HSE06 on r2SCAN geometries predicts that an O atom (bonded to 2 Ga and 1 Zn; 3.65 Å from the defect) at an O vacancy (charge +2; the missing O was bonded to 2 Ga and 1 Zn; nearest metals Zn at 1.9 Å, Ga at 2.1 Å, Ga at 2.7 Å, In at 3.6 Å and Ga at 3.8 Å) in amorphous InGaZnO4 (remark: such values missed their lab check; a learned potential made the glass; includes a lasting rearrangement of the glass) has a ¹⁷O quadrupole coupling constant (C_Q) of 5.22 MHz.
r2SCAN+rVV10 predicts that Ag_6 cluster on α-cristobalite SiO2(101) with 4.9 single silanols per nm² (unreacted with the surface) (remark: this method missed its lab check; the flat form isn't level) has an energy of the heaped or upright form less the flat-lying form of -0.02 eV.
harmonic transition-state theory on rev-vdW-DF2 gives the reaction Al(CH3CH(CH2)CH3)2* + TiCpCl3* → Al(CH3CH(CH2)CH3)2Cl* + TiCpCl2* on Al-terminated Al3Ti(110) (remark: this method missed its lab check on barriers; the program warned about an electronic state) a log10 of the reverse rate constant in s⁻¹ at 300 °C, per site at unit coverages of 5.2.
rev-vdW-DF2//r2SCAN+rVV10 gives the reaction InMe3 → C3H8In* + H* (by C-H scission, on the surface's metal atoms; InMe3 = trimethylindium) on clean TiN(100) (1.16 nm² cell) (remark: r2SCAN+rVV10 missed its lab check on barriers) an E_TS − E_IS, with the adsorbed state as initial state (IS) of 1.82 eV and a ΔE‡ relative to the separated reactants of 0.68 eV.
scalar-relativistic ωB97M-V predicts that an isolated neutral Se–Ru atom pair (lowest electronic state found, relative to the separate atoms) (remark: not checked against measurements) has an interatomic potential at 0.3 Å of 9309.4 eV, an interatomic potential at 0.35 Å of 6205.1 eV, an interatomic potential at 0.4 Å of 4338.9 eV, an interatomic potential at 0.45 Å of 3144.8 eV, an interatomic potential at 0.5 Å of 2243.8 eV and an interatomic potential at 0.6 Å of 1198.5 eV.
harmonic transition-state theory on r2SCAN+rVV10//rev-vdW-DF2 gives the surface reaction CH2OH(ad) → CH2(ad) + OH(ad) on Si-terminated TiSi2(021) (C49 phase, axis order a < c < b) (remark: the same calculation in rev-vdW-DF2 missed its lab check on barriers; the surface itself rearranges) a decadic logarithm of the forward rate coefficient in s⁻¹ at 200 °C of 3.9, a decadic logarithm of the forward rate coefficient in s⁻¹ at 300 °C of 5.5, a decadic logarithm of the forward rate coefficient in s⁻¹ at 400 °C of 6.7 and a log10 of the reverse rate constant in s⁻¹ at 300 °C, per site at unit coverages of -7.1.
optB88-vdW//rev-vdW-DF2 gives SiN(C(CH3)(NCH3))(CH3) adsorbed on Si-terminated MnP-type RhSi(011) (axes b < a < c) (remark: the same calculation in rev-vdW-DF2 missed its lab check) an E_f (vs. CH4(g), NH3(g), SiH4(g), H2(g)) of 1.88 eV.
ωB97M-V/SMD//B3LYP-D4 predicts that the aqueous cleavage of the Si-N bond of Si(NH2)2F-NHSiH3 (a cluster model of silicon nitride) by acid hydrolysis with H3O⁺ (no further explicit waters, etchant at 1 mol/L, associative path) (remark: this method missed its lab check; with so few waters the separated reactants lie too high, so the etchant seems too reactive) has an electronic energy of the post-reactive complex measured from the reactants at infinite separation of -132.7 kJ/mol.
DFT-r2SCAN gives an O vacancy near the interface of amorphous HfO2 on amorphous InGa3Zn2O8 (2.5 Å into the amorphous InGa3Zn2O8 from interface 1, total charge +2, reaction: H in the O vacancy + H on a nearby anion → the vacancy + H2) (remark: one path at one site in one model; not checked against measurements) a forward energy barrier of 0.51 eV, an E_a,rev of 0.12 eV and a reaction energy, ΔE of 0.39 eV.
optB88-vdW//rev-vdW-DF2 predicts that the reaction Ni(CH3NC(CH3)NCH2)(Me-amd)* → Ni(Me-amd)* + CH3NC(CH3)NCH2* on Ni-terminated δ-Ni2Si(100) (axes b < a < c) (Me-amd: N,N'-dimethylacetamidinate) (remark: this method puts whole depositions too far uphill) has a Δ_rE for separately adsorbed species of -0.24 eV.
rev-vdW-DF2 with HSE06 band edges predicts that the Fe_i defect in sapphire (Al2O3) (with the pure elements as reservoirs) (remark: a lower state may be missing; not checked against measurements) has a defect formation energy E^f for a mid-gap Fermi level of 5.64 eV and a preferred defect charge q with the electron chemical potential at mid-gap of 2 e.
r2SCAN-D4/SMD//B3LYP-D4 with no outer waters predicts that the aqueous conversion of [Ni(C6H6O7)(H2O)3] (octahedral, triplet, ligand bound by 1 alcohol OH and 2 carboxyl O, protonated at carboxyl O and coordinated alcohol O) to [Ni(C6H6O7)(H2O)4] (octahedral, triplet, ligand bound by 1 alcohol OH and 1 carboxyl O, protonated at carboxyl O and coordinated alcohol O) (balanced by liquid water; ligand, in any protonation state: citrate) (remark: not checked against measurements) has a ΔG°(25 °C) of 15.9 kJ/mol.
PBE0-D3(BJ) predicts that gaseous AsCl2I has an electric dipole moment of 1.32 D, a HOMO level of -7.97 eV, a theoretical E_gap (HOMO-LUMO) of 5.43 eV, a zero point energy of 8.6 kJ/mol, a standard entropy S° at 298 K of 355 J/(mol K) and a calculated harmonic wavenumber of the strongest IR absorption band of 389 1/cm.
detailed balance with unit sticking on RPBE//rev-vdW-DF2 gives adsorbed Al(CH3O)(CH3)2 on Al-terminated Al3Ta(110) (remark: the same calculation in rev-vdW-DF2 missed its lab check on binding energies) a common logarithm of the desorption rate coefficient k_des in s⁻¹ at 200 °C of 9.0, a common logarithm of the desorption rate coefficient k_des in s⁻¹ at 300 °C of 10.7 and a common logarithm of the desorption rate coefficient k_des in s⁻¹ at 400 °C of 11.9.
HISS predicts that Cl_O in amorphous In-Ga-Zn-O (In:Ga:Zn = 1:1:4) (at an O site originally bonded to Ga at 1.85 Å, Ga at 1.85 Å, Zn at 1.92 Å) (remark: a learned potential made the glass; not checked against measurements; one site in one model; includes a lasting rearrangement of the glass) has a (+/-) defect level below the bottom of the conduction band of -0.47 eV.
DFT-r2SCAN gives the Bi_Si defect in 4H-SiC (on the 2b site with 4 C neighbours at a mean 1.89 Å) a net atomic charge of Bi from Bader analysis, defect charge state +1 of 1.38 e.
optB88-vdW//rev-vdW-DF2 predicts that CCHCHCHC on O/Mo(110) at an O precoverage of 10.7 atoms/nm² (1.12 nm² cell) (remark: the same calculation in rev-vdW-DF2 missed its lab check on clean surfaces; the layer rearranges into a higher form than its reference, and a lower one may exist; the layer has a lower arrangement that the search missed) has a formation energy ΔE_f with respect to gaseous CH4 and H2 of 4.87 eV and an adsorption energy difference from the bare surface (positive if weaker) of 1.18 eV.
rev-vdW-DF2 gives PH3* on Ir(111) (remark: this method missed its lab check on binding energies; some starts fell apart, so it may be short-lived) a harmonic free energy of adsorption at 10 Pa and 200 °C of -0.73 eV, a harmonic free energy of adsorption at 10 Pa and 300 °C of -0.51 eV and a harmonic free energy of adsorption at 10 Pa and 400 °C of -0.28 eV.
ωB97M-V/SMD//B3LYP-D4 predicts that the aqueous cleavage of the Si-O bond of Si(OH)2F-OSi(OH)3 (a cluster model of SiO2) by water (helped by H3PO4) (3 further explicit waters, etchant at 1 mol/L, associative path) (remark: this method missed its lab check) has an electronic energy of the post-reactive complex measured from the reactants at infinite separation of -54.9 kJ/mol.
ωB97M-V//ωB97X-D3(BJ) gives the gas-phase dissociation Si(SiMe3)F3⁺ → Si(SiMe3)F2⁺ + F (remark: not checked against measurements) an energy of dissociation at 0 K of 3.97 eV.
HSE06 on r2SCAN+rVV10 geometries predicts that 6.25 cat.% La + 6.25 cat.% Ga co-doped tetragonal Hf0.5Zr0.5O2 (P42/nmc) with compensating O vacancies on 3.12% of O sites (stress-free, one quasi-random Hf14Zr14La2Ga2O62 cell) (remark: not checked against measurements) has a theoretical energy band gap (counting any defect levels) of 5.54 eV.
ωB97X-D3(BJ) gives gaseous SiHMe2Cl⁺ (doublet, cation of: chlorodimethylsilane) a ZPVE of 2.217 eV.
transition-state theory on optB88-vdW//r2SCAN+rVV10 gives bis(ethylcyclopentadienyl)ruthenium adsorbed on a full inhibitor layer of butylamine (bound by BuNH2 → C4H10N* + ½ H2; 6.1 per nm²), less one molecule per cell, on bare Cu(111) (1.48 nm² cell) (remark: not checked against measurements; with estimated vibrations) an Arrhenius E_a for molecular desorption at 250 °C of 0.91 eV, a log10 of the rate coefficient for molecular desorption in s⁻¹ at 150 °C of 7.4, a log10 of the rate coefficient for molecular desorption in s⁻¹ at 250 °C of 9.5 and a log10 of the rate coefficient for molecular desorption in s⁻¹ at 350 °C of 10.9.
PBE0-D3(BJ) gives the gas-phase reaction Ti(NMe2)(OMe)3 → Ti(OMe)3 + NMe2 a d_reactant(Ti-N), leaving ligand of 1.885 angstrom, a total Wiberg-Mayer bond index to the leaving ligand of 1.00, a relaxed force constant of the bond that breaks of 331 N/m, an atoms-in-molecules (AIM) charge on the leaving ligand in the reactant of -0.48 e and an electronic bond dissociation energy without fragment relaxation of 343 kJ/mol.